| Compound | Symmetry | Functional | Result |
|---|---|---|---|
| PdRuCaSi₂ | I-4m2 | DFT (r2SCAN) | Drude plasma frequency 4.38 eV; Fermi velocity v_F (rms) 6.42 ×10⁵ m/s; figure of merit ρ_0λ 16.7 ×10⁻¹⁶ Ω m²; ω_p,min 4.08 eV; ω_p,max 4.92 eV; ρ × λ (best axis) 14.1 ×10⁻¹⁶ Ω m² |
| Zn₂SrGeSi | I4mm | DFT (r2SCAN) | Drude plasma frequency 3.82 eV; Fermi velocity v_F (rms) 8.59 ×10⁵ m/s; figure of merit ρ_0λ 30.0 ×10⁻¹⁶ Ω m²; ω_p,min 3.04 eV; ω_p,max 4.16 eV; ρ × λ (best axis) 26.4 ×10⁻¹⁶ Ω m² |
| Ga₄Co₅W | P4/mmm | DFT (r2SCAN) | Drude plasma frequency 3.73 eV; Fermi velocity v_F (rms) 4.87 ×10⁵ m/s; figure of merit ρ_0λ 18.8 ×10⁻¹⁶ Ω m²; ω_p,min 2.38 eV; ω_p,max 4.24 eV; ρ × λ (best axis) 14.6 ×10⁻¹⁶ Ω m² |
| Pd₂PbO₄ | I4₁/a | DFT (r2SCAN) | Drude plasma frequency 2.31 eV; Fermi velocity v_F (rms) 2.25 ×10⁵ m/s; figure of merit ρ_0λ 22.7 ×10⁻¹⁶ Ω m²; ω_p,min 1.64 eV; ω_p,max 2.58 eV; ρ × λ (best axis) 18.0 ×10⁻¹⁶ Ω m² |
| ZnNb₂Ta | P4mm | DFT (r2SCAN) | Drude plasma frequency 4.88 eV; Fermi velocity v_F (rms) 4.28 ×10⁵ m/s; figure of merit ρ_0λ 9.54 ×10⁻¹⁶ Ω m²; ω_p,min 4.75 eV; ω_p,max 4.95 eV; ρ × λ (best axis) 9.05 ×10⁻¹⁶ Ω m² |
| Ir₄TaSc₃ | I4/mmm | DFT (r2SCAN) | Drude plasma frequency 5.23 eV; Fermi velocity v_F (rms) 5.48 ×10⁵ m/s; figure of merit ρ_0λ 10.2 ×10⁻¹⁶ Ω m²; ω_p,min 2.02 eV; ω_p,max 6.24 eV; ρ × λ (best axis) 7.25 ×10⁻¹⁶ Ω m² |
| Pt₈Ca₃Sb | R3m | DFT (r2SCAN) | Drude plasma frequency 3.10 eV; Fermi velocity v_F (rms) 3.68 ×10⁵ m/s; figure of merit ρ_0λ 20.3 ×10⁻¹⁶ Ω m²; ω_p,min 2.48 eV; ω_p,max 3.37 eV; ρ × λ (best axis) 17.8 ×10⁻¹⁶ Ω m² |
| Zr6Ga2C | P21/c | DFT (r2SCAN) | Drude plasma frequency 1.71 eV; Fermi velocity v_F (rms) 1.68 ×10⁵ m/s; figure of merit ρ_0λ 30.7 ×10⁻¹⁶ Ω m²; ω_p,min 1.48 eV; ω_p,max 1.85 eV; ρ × λ (best axis) 27.2 ×10⁻¹⁶ Ω m² |
| SnRhNb₆ | Pm-3 | DFT (r2SCAN) | Drude plasma frequency 3.22 eV; Fermi velocity v_F (rms) 2.19 ×10⁵ m/s; figure of merit ρ_0λ 11.8 ×10⁻¹⁶ Ω m² |
| In₂PtSr | Cmcm | DFT (r2SCAN) | Drude plasma frequency 4.23 eV; Fermi velocity v_F (rms) 6.40 ×10⁵ m/s; figure of merit ρ_0λ 19.0 ×10⁻¹⁶ Ω m²; ω_p,min 3.39 eV; ω_p,max 4.89 eV; ρ × λ (best axis) 14.9 ×10⁻¹⁶ Ω m² |
| AgLaSr₂ | P4mm | DFT (r2SCAN) | Drude plasma frequency 1.93 eV; Fermi velocity v_F (rms) 2.62 ×10⁵ m/s; figure of merit ρ_0λ 38.7 ×10⁻¹⁶ Ω m²; ω_p,min 1.14 eV; ω_p,max 2.22 eV; ρ × λ (best axis) 30.4 ×10⁻¹⁶ Ω m² |
| Y₂CaSe₃ | Immm | DFT (r2SCAN) | Drude plasma frequency 4.76 eV; Fermi velocity v_F (rms) 7.49 ×10⁵ m/s; figure of merit ρ_0λ 16.8 ×10⁻¹⁶ Ω m²; ω_p,min 3.88 eV; ω_p,max 5.25 eV; ρ × λ (best axis) 14.8 ×10⁻¹⁶ Ω m² |
| AuPd₆Cr | P4/mmm | DFT (r2SCAN) | Drude plasma frequency 3.58 eV; Fermi velocity v_F (rms) 2.60 ×10⁵ m/s; figure of merit ρ_0λ 11.9 ×10⁻¹⁶ Ω m²; ω_p,min 2.72 eV; ω_p,max 3.94 eV; ρ × λ (best axis) 10.6 ×10⁻¹⁶ Ω m² |
| Os₃Ba₂KO₁₂ | R-3m | DFT (r2SCAN) | Drude plasma frequency 0.93 eV; Fermi velocity v_F (rms) 2.23 ×10⁵ m/s; figure of merit ρ_0λ 134 ×10⁻¹⁶ Ω m²; ω_p,min 0.16 eV; ω_p,max 1.13 eV; ρ × λ (best axis) 90.4 ×10⁻¹⁶ Ω m² |
| NiCoYSi₂ | I-4m2 | DFT (r2SCAN) | Drude plasma frequency 5.04 eV; Fermi velocity v_F (rms) 6.15 ×10⁵ m/s; figure of merit ρ_0λ 12.3 ×10⁻¹⁶ Ω m²; ω_p,min 4.46 eV; ω_p,max 6.02 eV; ρ × λ (best axis) 8.70 ×10⁻¹⁶ Ω m² |
| AlPt₂MgCa | I-4m2 | DFT (r2SCAN) | Drude plasma frequency 5.54 eV; Fermi velocity v_F (rms) 7.90 ×10⁵ m/s; figure of merit ρ_0λ 13.4 ×10⁻¹⁶ Ω m²; ω_p,min 5.24 eV; ω_p,max 6.09 eV; ρ × λ (best axis) 11.9 ×10⁻¹⁶ Ω m² |
| Pt₅TiSc₄ | P4/mmm | DFT (r2SCAN) | Drude plasma frequency 5.38 eV; Fermi velocity v_F (rms) 5.09 ×10⁵ m/s; figure of merit ρ_0λ 9.35 ×10⁻¹⁶ Ω m²; ω_p,min 3.55 eV; ω_p,max 6.10 eV; ρ × λ (best axis) 7.63 ×10⁻¹⁶ Ω m² |
| PtCoSc₂ | P4/mmm | DFT (r2SCAN) | Drude plasma frequency 5.54 eV; Fermi velocity v_F (rms) 7.18 ×10⁵ m/s; figure of merit ρ_0λ 12.1 ×10⁻¹⁶ Ω m²; ω_p,min 4.75 eV; ω_p,max 5.90 eV; ρ × λ (best axis) 10.8 ×10⁻¹⁶ Ω m² |
| Ta₅Ti₅Ge₆ | Amm2 | DFT (r2SCAN) | Drude plasma frequency 2.49 eV; Fermi velocity v_F (rms) 2.40 ×10⁵ m/s; figure of merit ρ_0λ 20.7 ×10⁻¹⁶ Ω m²; ω_p,min 1.54 eV; ω_p,max 3.64 eV; ρ × λ (best axis) 10.7 ×10⁻¹⁶ Ω m² |
| Y4TlIn3 | P4/mmm | DFT (r2SCAN) | Drude plasma frequency 3.64 eV; Fermi velocity v_F (rms) 5.14 ×10⁵ m/s; figure of merit ρ_0λ 23.0 ×10⁻¹⁶ Ω m²; ω_p,min 3.26 eV; ω_p,max 3.81 eV; ρ × λ (best axis) 21.5 ×10⁻¹⁶ Ω m² |
| Sr3GaAl3 | C2/m | DFT (r2SCAN) | Drude plasma frequency 2.92 eV; Fermi velocity v_F (rms) 4.80 ×10⁵ m/s; figure of merit ρ_0λ 30.0 ×10⁻¹⁶ Ω m²; ω_p,min 1.43 eV; ω_p,max 4.36 eV; ρ × λ (best axis) 14.2 ×10⁻¹⁶ Ω m² |
| Zn₅La₄Ge₆ | Cmc2₁ | DFT (r2SCAN) | Drude plasma frequency 1.13 eV; Fermi velocity v_F (rms) 3.47 ×10⁵ m/s; figure of merit ρ_0λ 144 ×10⁻¹⁶ Ω m²; ω_p,min 0.84 eV; ω_p,max 1.47 eV; ρ × λ (best axis) 92.8 ×10⁻¹⁶ Ω m² |
| Sr2InGa3Al4 | P-4m2 | DFT (r2SCAN) | Drude plasma frequency 4.25 eV; Fermi velocity v_F (rms) 8.28 ×10⁵ m/s; figure of merit ρ_0λ 24.9 ×10⁻¹⁶ Ω m²; ω_p,min 1.65 eV; ω_p,max 5.07 eV; ρ × λ (best axis) 17.8 ×10⁻¹⁶ Ω m² |
| InAuPtZr | F-43m | DFT (r2SCAN) | Drude plasma frequency 5.30 eV; Fermi velocity v_F (rms) 6.84 ×10⁵ m/s; figure of merit ρ_0λ 12.5 ×10⁻¹⁶ Ω m² |
| CaSc₃B₄O₁₂ | R32 | DFT (r2SCAN) | Drude plasma frequency 0.81 eV; Fermi velocity v_F (rms) 0.89 ×10⁵ m/s; figure of merit ρ_0λ 69.9 ×10⁻¹⁶ Ω m²; ω_p,min 0.55 eV; ω_p,max 0.91 eV; ρ × λ (best axis) 56.8 ×10⁻¹⁶ Ω m² |
| Au₃Ca₂Sr | Cmmm | DFT (r2SCAN) | Drude plasma frequency 5.94 eV; Fermi velocity v_F (rms) 7.20 ×10⁵ m/s; figure of merit ρ_0λ 10.8 ×10⁻¹⁶ Ω m²; ω_p,min 5.75 eV; ω_p,max 6.04 eV; ρ × λ (best axis) 10.6 ×10⁻¹⁶ Ω m² |
| V₃GeC | Cmcm | DFT (r2SCAN) | Drude plasma frequency 3.07 eV; Fermi velocity v_F (rms) 2.82 ×10⁵ m/s; figure of merit ρ_0λ 16.0 ×10⁻¹⁶ Ω m²; ω_p,min 2.24 eV; ω_p,max 4.10 eV; ρ × λ (best axis) 9.92 ×10⁻¹⁶ Ω m² |
| Ca2CuZn | R3m | r²SCAN+rVV10 | Drude plasma frequency 4.96 eV; Fermi velocity v_F (rms) 6.66 ×10⁵ m/s; figure of merit ρ_0λ 14.3 ×10⁻¹⁶ Ω m²; ω_p,min 4.69 eV; ω_p,max 5.09 eV; ρ × λ (best axis) 13.7 ×10⁻¹⁶ Ω m² |
| CuMnTi₂ | P4/mmm | DFT (r2SCAN) | Drude plasma frequency 5.22 eV; Fermi velocity v_F (rms) 3.59 ×10⁵ m/s; figure of merit ρ_0λ 7.46 ×10⁻¹⁶ Ω m²; ω_p,min 5.03 eV; ω_p,max 5.57 eV; ρ × λ (best axis) 6.26 ×10⁻¹⁶ Ω m² |
| ZnCu₂La₂ | Cmmm | DFT (r2SCAN) | Drude plasma frequency 3.96 eV; Fermi velocity v_F (rms) 4.22 ×10⁵ m/s; figure of merit ρ_0λ 14.7 ×10⁻¹⁶ Ω m²; ω_p,min 3.49 eV; ω_p,max 4.49 eV; ρ × λ (best axis) 11.5 ×10⁻¹⁶ Ω m² |
| In₂BaGe₂ | Pnma | DFT (r2SCAN) | Drude plasma frequency 1.15 eV; Fermi velocity v_F (rms) 4.18 ×10⁵ m/s; figure of merit ρ_0λ 170 ×10⁻¹⁶ Ω m²; ω_p,min 0.87 eV; ω_p,max 1.43 eV; ρ × λ (best axis) 114 ×10⁻¹⁶ Ω m² |
| Ga₂Pd₄ScY | P-6m2 | DFT (r2SCAN) | Drude plasma frequency 4.84 eV; Fermi velocity v_F (rms) 5.42 ×10⁵ m/s; figure of merit ρ_0λ 12.3 ×10⁻¹⁶ Ω m²; ω_p,min 3.56 eV; ω_p,max 5.37 eV; ρ × λ (best axis) 10.2 ×10⁻¹⁶ Ω m² |